Simulation summary

Q: What does HSE06 hybrid DFT give for TlNiAlF6 (space group P312) (+2.4% biaxial strain in the (0001) plane)?
A: The (0001) out-of-plane strain is -2.299 %.

Q: What does r2SCAN meta-GGA give for hexagonal Y₈Pd (space group P6̄2m) (-1.6% biaxial strain in the (0001) plane)?
A: The (0001) out-of-plane strain is 1.273 %.

Task: estimate the r2SCAN meta-GGA result for Ga4Al2N3AsP2 (space group R3) (+1.6% biaxial strain in the (0001) plane).
Answer: (0001) out-of-plane strain -0.734 %

Q: What does r2SCAN meta-GGA give for rhombohedral Pb₂Y₂ZnW₂O₁₂ (space group R3̄) (+0.5% biaxial strain in the (0001) plane)?
A: The (0001) out-of-plane strain is -0.447 %.

Q: What does r2SCAN meta-GGA give for Lu3PBi2 (space group P-3m1) (-1.5% biaxial strain in the (0001) plane)?
A: The (0001) out-of-plane strain is 1.263 %.

Task: estimate the r2SCAN meta-GGA result for hexagonal Ba₂PtCuSb₂ (space group P6̄m2) (-3% biaxial strain in the (0001) plane).
Answer: (0001) out-of-plane strain 2.002 %

Q: What does DFT (PBEsol) give for Ag3Mn3VS8 (space group R-3m) (+0.75% biaxial strain in the (0001) plane)?
A: The (0001) out-of-plane strain is -0.816 %.

Task: estimate the r2SCAN meta-GGA result for rhombohedral Ge₅Si₈C (space group R3m) (-1% biaxial strain in the (0001) plane).
Answer: (0001) out-of-plane strain 0.377 %

Task: estimate the r2SCAN meta-GGA result for K2TiN2 (space group P-3m1) (+1.2% biaxial strain in the (0001) plane).
Answer: (0001) out-of-plane strain -0.220 %

Task: estimate the r2SCAN+D3(BJ) result for trigonal WTi₂S₂Se₄ (space group P3m1) (-2% biaxial strain in the (0001) plane).
Answer: (0001) out-of-plane strain 0.611 %

Task: estimate the HSE06+D3 result for rhombohedral PbZnTe₂ (space group R3m) (-2% biaxial strain in the (0001) plane).
Answer: (0001) out-of-plane strain 1.767 %

Task: estimate the HSE06 hybrid DFT result for SrB2PtO6 (space group R-3) (-3.6% biaxial strain in the (0001) plane).
Answer: (0001) out-of-plane strain 4.661 %

Task: estimate the DFT (PBEsol) result for trigonal MnFe₂Co₄Pt₂ (space group P3m1) (-2% biaxial strain in the (0001) plane).
Answer: (0001) out-of-plane strain 1.612 %

Q: What does r2SCAN meta-GGA give for CdHg3Zn3Te7 (space group R3m) (-2.4% biaxial strain in the (0001) plane)?
A: The (0001) out-of-plane strain is 1.747 %.

Task: estimate the HSE06 hybrid DFT result for rhombohedral HfSn₃S₇Se (space group R3m) (-0.8% biaxial strain in the (0001) plane).
Answer: (0001) out-of-plane strain 0.360 %

Q: What does r2SCAN meta-GGA give for trigonal In₂AlAs₂Sb (space group P3̄m1) (-0.5% biaxial strain in the (0001) plane)?
A: The (0001) out-of-plane strain is 0.486 %.

Task: estimate the HSE06 hybrid DFT result for In6AlAs6P (space group R3m) (-1% biaxial strain in the (0001) plane).
Answer: (0001) out-of-plane strain 0.608 %

Task: estimate the DFT (PBEsol) result for rhombohedral Ba₆Re₂N₆O (space group R3̄) (-0.8% biaxial strain in the (0001) plane).
Answer: (0001) out-of-plane strain 0.656 %

Task: estimate the r2SCAN+D3(BJ) result for 3R-Ta₂CS₂ (+3% biaxial strain in the (0001) plane).
Answer: (0001) out-of-plane strain -1.980 %

Task: estimate the r2SCAN meta-GGA result for trigonal Nb₃CoNi₂Si₃ (space group P3m1) (-1% biaxial strain in the (0001) plane).
Answer: (0001) out-of-plane strain 0.982 %

Task: estimate the r2SCAN meta-GGA result for rhombohedral V₈Ga₄BC₃ (space group R3m) (+0.8% biaxial strain in the (0001) plane).
Answer: (0001) out-of-plane strain -0.536 %

Q: What does r2SCAN meta-GGA give for rhombohedral KReBr₆ (space group R3̄) (-1% biaxial strain in the (0001) plane)?
A: The (0001) out-of-plane strain is 0.725 %.

Task: estimate the r2SCAN meta-GGA result for Hf4N3 (space group R-3m) (+3% biaxial strain in the (0001) plane).
Answer: (0001) out-of-plane strain -1.798 %

Task: estimate the r2SCAN meta-GGA result for Zr3NbAl2C2 (space group P3m1) (+1% biaxial strain in the (0001) plane).
Answer: (0001) out-of-plane strain -0.710 %

Q: What does r2SCAN meta-GGA give for rhombohedral TiIn₂AlO₆ (space group R3) (+2% biaxial strain in the (0001) plane)?
A: The (0001) out-of-plane strain is -2.059 %.

Task: estimate the r2SCAN meta-GGA result for rhombohedral MgCo₂BiO₆ (space group R3) (-2% biaxial strain in the (0001) plane).
Answer: (0001) out-of-plane strain 2.300 %

Task: estimate the r2SCAN meta-GGA result for Mg2Hg4SSe5 (space group P3m1) (-2% biaxial strain in the (0001) plane).
Answer: (0001) out-of-plane strain 1.804 %

Q: What does r2SCAN meta-GGA give for rhombohedral Nb₆V (space group R3̄) (-0.75% biaxial strain in the (0001) plane)?
A: The (0001) out-of-plane strain is 1.044 %.

Q: What does r2SCAN meta-GGA give for α-NiS (space group P6₃/mmc) (-1.5% biaxial strain in the (0001) plane)?
A: The (0001) out-of-plane strain is 1.519 %.

Q: What does r2SCAN+rVV10 give for trigonal ordered MoSe₀.₂₅Te₁.₇₅ (space group P3m1) (-1.2% biaxial strain in the (0001) plane)?
A: The (0001) out-of-plane strain is 0.642 %.

Task: estimate the r2SCAN meta-GGA result for rhombohedral La₂VNiO₆ (space group R3̄) (-0.5% biaxial strain in the (0001) plane) (remark: not the ground state).
Answer: (0001) out-of-plane strain 0.418 %

Task: estimate the r2SCAN meta-GGA result for Sc2Au2Cd3 (space group R-3m) (-1.2% biaxial strain in the (0001) plane).
Answer: (0001) out-of-plane strain 0.909 %